Calculated properties

Formula & Space group & System & Functional & Remark & Result \\
\hline
BFN & P4/mmm, no. 123 & +3.6% uniaxial strain along [001], other dimensions held & DFT-r2SCAN & not the ground state & mean nearest-neighbor separation 2.165 angstrom; d$_{min}$(Nb–first shell) 1.980 angstrom; longest Nb–neighbour distance in the first coordination sphere 2.017 angstrom \\
HgCdCl4 & - & sheet & DFT-PBEsol & - & mean nearest-neighbor separation 2.640 angstrom; distance between the outermost atomic planes 2.898 angstrom; lattice parameter a 3.855 angstrom; unit-cell parameter b 6.689 angstrom; mean distance d$_{avg}$ of the 6 nearest atoms from the Hg site 2.675 angstrom \\
Ta$_{3}$NbO$_{10}$ & Pm, no. 6 & +1% uniaxial strain along [010], other dimensions held & DFT-PBE & - & mean nearest-neighbor separation 1.949 angstrom; d$_{min}$(Nb–first shell) 1.895 angstrom; longest Nb–neighbour distance in the first coordination sphere 2.254 angstrom \\
ScAlSi2O7 & C2 & +1.5% biaxial strain in the (100) plane, other dimensions held & DFT-PBE & - & mean nearest-neighbor separation 1.717 angstrom; d$_{min}$(Al–first shell) 1.942 angstrom; longest Al–neighbour distance in the first coordination sphere 2.034 angstrom \\
Si$_{2}$GeSn & Cm, no. 8 & +3.6% shear strain between [010] and [100] & DFT-PBEsol & - & mean nearest-neighbor separation 2.432 angstrom; d$_{min}$(Ge–first shell) 2.393 angstrom; longest Ge–neighbour distance in the first coordination sphere 2.650 angstrom \\
In2SeS & P-3m1 & +1% biaxial strain in the (0001) plane, other dimensions held & PBE+D3(BJ) & - & mean nearest-neighbor separation 2.602 angstrom; d$_{min}$(S–first shell) 2.557 angstrom; longest S–neighbour distance in the first coordination sphere 2.557 angstrom \\
Fe3In & Pm-3m & on the lattice of Pt3In & DFT-PBE & - & mean nearest-neighbor separation 2.863 angstrom; mean distance d$_{avg}$ of the 12 nearest atoms from the Fe site 2.863 angstrom \\
Hf$_{2}$Zr$_{3}$CN$_{4}$ & R$\bar{3}$m, no. 166 & +1% biaxial strain in the (0001) plane, other dimensions held & DFT-r2SCAN & - & mean nearest-neighbor separation 2.300 angstrom; d$_{min}$(N–first shell) 2.295 angstrom; longest N–neighbour distance in the first coordination sphere 2.321 angstrom \\
EuGe2-type barium disilicide & - & +4.5% shear strain between [11-20] and [0001] & DFT-PBE & - & mean nearest-neighbor separation 2.702 angstrom; d$_{min}$(Ba–first shell) 3.243 angstrom; longest Ba–neighbour distance in the first coordination sphere 3.380 angstrom \\
GaAl$_{2}$N$_{3}$ & Cmc2$_{1}$, no. 36 & +3% shear strain between [010] and [100] & DFT-PBEsol & - & mean nearest-neighbor separation 1.896 angstrom; d$_{min}$(Ga–first shell) 1.947 angstrom; longest Ga–neighbour distance in the first coordination sphere 1.958 angstrom \\
TiNbCN & P3m1, no. 156 & on the lattice of TiMoCN & DFT-PBE & - & mean nearest-neighbor separation 2.175 angstrom; mean distance d$_{avg}$ of the 6 nearest atoms from the Nb site 2.207 angstrom \\
RuNbO$_{4}$ & Cmmm, no. 65 & +2.25% shear strain between [100] and [001] & DFT-PBE & - & mean nearest-neighbor separation 2.012 angstrom; d$_{min}$(Nb–first shell) 2.006 angstrom; longest Nb–neighbour distance in the first coordination sphere 2.017 angstrom \\
iron carbide & Pnma, no. 62 & -2.4% biaxial strain in the (001) plane, other dimensions held & DFT-PBEsol & - & mean nearest-neighbor separation 1.932 angstrom; d$_{min}$(Fe–first shell) 1.921 angstrom; longest Fe–neighbour distance in the first coordination sphere 1.944 angstrom \\
Zn$_{2}$In$_{2}$S$_{5}$ & - & sheet, +3% biaxial strain in its plane & DFT-PBE & - & mean nearest-neighbor separation 2.436 angstrom; distance between the outermost atomic planes 12.36 angstrom; d$_{min}$(In–first shell) 2.494 angstrom; longest In–neighbour distance in the first coordination sphere 2.761 angstrom \\
Ni$_{3}$Pb$_{2}$S$_{2}$ & R$\bar{3}$m, no. 166 & +3% biaxial strain in the (0001) plane, other dimensions held & DFT-r2SCAN & - & mean nearest-neighbor separation 2.368 angstrom; d$_{min}$(S–first shell) 2.171 angstrom; longest S–neighbour distance in the first coordination sphere 2.171 angstrom \\
WReSe$_{3}$Te & - & sheet & DFT-PBE & - & mean nearest-neighbor separation 2.560 angstrom; distance between the outermost atomic planes 3.817 angstrom; lattice parameter a 3.313 angstrom; unit-cell parameter b 5.824 angstrom; mean distance d$_{avg}$ of the 6 nearest atoms from the Re site 2.572 angstrom \\
SnSi7 & Pm & -1.5% biaxial strain in the (001) plane, other dimensions held & DFT-PBE & - & mean nearest-neighbor separation 2.371 angstrom; d$_{min}$(Sn–first shell) 2.525 angstrom; longest Sn–neighbour distance in the first coordination sphere 2.569 angstrom \\
ScTi$_{3}$C$_{4}$ & Cmmm, no. 65 & on the lattice of ScTi3N4 & DFT-PBEsol & - & mean nearest-neighbor separation 2.108 angstrom; mean distance d$_{avg}$ of the 6 nearest atoms from the C site 2.131 angstrom \\
MgZrTiO$_{5}$ & Amm2, no. 38 & +3% shear strain between [100] and [010] & DFT-r2SCAN & - & mean nearest-neighbor separation 1.960 angstrom; d$_{min}$(Ti–first shell) 1.808 angstrom; longest Ti–neighbour distance in the first coordination sphere 2.172 angstrom \\
HfMoPt$_{8}$ & P$\bar{1}$, no. 2 & +2.4% uniaxial strain along [001], other dimensions held & DFT-PBEsol & - & mean nearest-neighbor separation 2.750 angstrom; d$_{min}$(Mo–first shell) 2.756 angstrom; longest Mo–neighbour distance in the first coordination sphere 2.824 angstrom \\
Ti$_{2}$WRu$_{3}$ & Cmmm, no. 65 & -1.5% uniaxial strain along [100], other dimensions held & DFT-PBE & - & mean nearest-neighbor separation 2.650 angstrom; d$_{min}$(Ti–first shell) 2.651 angstrom; longest Ti–neighbour distance in the first coordination sphere 2.665 angstrom \\
SnSeTe & - & sheet & DFT-PBEsol & - & mean nearest-neighbor separation 2.854 angstrom; distance between the outermost atomic planes 4.033 angstrom; lattice parameter a 3.663 angstrom; mean distance d$_{avg}$ of the 6 nearest atoms from the Sn site 2.933 angstrom \\
HfZrNbN$_{3}$ & P3m1, no. 156 & +2.4% biaxial strain in the (0001) plane, other dimensions held & DFT-r2SCAN & - & mean nearest-neighbor separation 2.260 angstrom; d$_{min}$(Hf–first shell) 2.236 angstrom; longest Hf–neighbour distance in the first coordination sphere 2.291 angstrom \\
Pb$_{2}$MgSeTe$_{2}$ & P$\bar{3}$m1, no. 164 & on the lattice of Pb2CdSeTe2 & DFT-PBE & - & mean nearest-neighbor separation 3.082 angstrom; mean distance d$_{avg}$ of the 6 nearest atoms from the Mg site 3.043 angstrom \\